Calculated properties

monoclinic Ge2ZrF8 (C2/m), F-site O (O(F)) (site 3 of 3), 1 of 32 replaced
functional: HSE06 hybrid DFT
theoretical energy of the lowest unoccupied state relative to the highest occupied state: 2.426 eV
net magnetic moment of the simulation cell (spin only): 1 Bohr magnetons
maximum site-projected spin moment: 0.207 Bohr magnetons

TiS3 (P21/m), Cr substituting for S (site 3 of 3), 1 in 24
functional: r2SCAN+rVV10
net magnetic moment of the simulation cell (spin only): 4 Bohr magnetons
maximum site-projected spin moment: 3.062 Bohr magnetons

hexagonal Ti2Sn (P6_3/mmc), Sn-site Ca (Ca(Sn)), 1 of 12 replaced
functional: r2SCAN meta-GGA
length of lattice vector a: 4.750 Å
unit-cell edge length c: 5.659 Å
average distance from the dopant site to its 11 nearest neighbors: 3.040 Å
relative change in mean atomic volume: 1.573 %

Pd2AsTe (P21/c)
functional: r2SCAN meta-GGA
length of lattice vector a: 8.255 Å
lattice parameter b: 6.547 Å
unit-cell edge length c: 5.883 Å
D_calc: 8.746 g/cm3
avg. NN distance r_NN: 2.573 Å
β angle of the conventional unit cell: 97.17 deg

(0 1 0)-oriented orthorhombic SnSiO4 surface (Cmmm), film 9.7 angstroms in thickness
functional: r2SCAN meta-GGA
avg. NN distance r_NN: 1.844 Å
slab thickness between the outermost nuclei: 8.755 Å
shortest interatomic distance d_min: 1.719 Å

(0 0 1)-oriented tetragonal NiZnAs surface (P4/nmm), film 5.5 angstroms in thickness
functional: OFR2
DOS near E_F (about ±0.2 eV): 0.806 states/eV per atom

RbGaP (C2/m), neutral Ga vacancy, 36-atom cell, from the pure elements
functional: r2SCAN+D4
defect formation enthalpy ΔH_f: 2.59 eV

cotunnite hafnia (Pnma), Hf-site Sr (Sr(Hf)), 1 of 16 replaced
functional: r2SCAN meta-GGA
theoretical largest energy gap near the Fermi level: 3.276 eV
theoretical energy of the lowest unoccupied state relative to the highest occupied state: 0.551 eV
lab value: undoped HfO2 (phase not stated): band gap 5.65 eV (300 K)

(1 0 0)-oriented monoclinic Zr3FeCu surface (C2/m), film 11.8 angstroms in thickness
functional: HSE06 hybrid DFT
electron work function: 2.81 eV

(1 0 0)-oriented tetragonal CdSn4Te5 surface (I4/m), film 14.8 angstroms in thickness
functional: HSE06 hybrid DFT
remark: doubtful
CBM depth below vacuum: 4.10 eV

Mg3SbAs5 (Cc)
functional: PET-OMAD-S (machine-learned potential)
E_f: -0.27 eV atom⁻¹

orthorhombic Nb12InSb3 (Pmmm)
functional: DFT-LDA
DOS near E_F (about ±0.4 eV): 1.005 states/eV per atom

hexagonal Ti2GaN (P6_3/mmc), Ti-site Sb (Sb(Ti)), 1 of 16 replaced
functional: DFT (PBEsol)
DOS near E_F (about ±0.4 eV): 0.455 states/eV per atom

orthorhombic NbW3S2Se6 (Imm2), W-site Ga (Ga(W)) (next to 6 Se), 1 of 6 replaced
functional: rVV10
DOS near E_F (about ±0.4 eV): 0.517 states/eV per atom

AgAu3Cu2Sn2 (Pm), neutral Au-on-Cu antisite (next to 2 Ag, 3 Au, 2 Cu and 3 Sn), 32-atom cell
functional: r2SCAN meta-GGA
DOS near E_F (about ±0.4 eV): 0.315 states/eV per atom

trigonal NbV2Sn2S10 (P-3m1)
functional: PBEsol+DMFT
largest long-lived d-shell local moment in the paramagnetic state: 0.927 Bohr magnetons
largest instantaneous d-electron local moment: 1.938 Bohr magnetons